Calculated properties

Crystal; Symmetry; Theory; Result
RbNp(AsO₄)₂; R3̄; r2SCAN+U; site moments (Np) 1.87 μB
LaAmZr₂O₇; Imma; r2SCAN; site moments (Am) 5.39 μB
Ni2Mn3Fe(PO4)6; P1; r2SCAN+U; site moments (Fe) 4.00 μB
Rb₃Cr₂SnBr₉; P3̄m1; r2SCAN+U+rVV10; site moments (Cr) 3.69 μB
Tl₂CuVCl₆; P3̄m1; r2SCAN+U+rVV10; "site moments (Cu) -0.09 μB; site moments (V) 1.80 μB"
Ba₂MnS₄; I4/mmm; r2SCAN+rVV10; site moments (Mn) 3.37 μB
NiCrN2; I-42d; r2SCAN; "site moments (Ni) 1.22 μB; site moments (Cr) -1.42 μB; site moments (N) 0.23 μB"
TlCuMn₂Cl₈; P3̄; r2SCAN+U+rVV10; "site moments (Cu) -0.71 μB; site moments (Mn) 4.16 μB"
Na₂Mn₂CrO₆; C2; r2SCAN+U; site moments (Cr) 2.40 μB
CeAmZr₂O₇; Imma; r2SCAN+U; "site moments (Ce) 0.92 μB; site moments (Am) 5.43 μB"
HfTi₆Sn; Amm2; r2SCAN; "site moments (Hf) -0.12 μB; site moments (Sn) -0.04 μB"
RbPuI₄; C2/m; r2SCAN+rVV10; site moments (Pu) 4.93 μB
V₁₂FeSi₃; Pmmm; r2SCAN; site moments (Fe) -1.49 μB
BaCaCrF₇; P2/c; r2SCAN+U; site moments (Cr) 2.36 μB
TiMnIrZn; F-43m; r2SCAN; "site moments (Ti) -0.32 μB; site moments (Mn) 3.82 μB; site moments (Ir) 0.28 μB"
VMoS₄; P6̄m2; r2SCAN+rVV10; site moments (V) 0.90 μB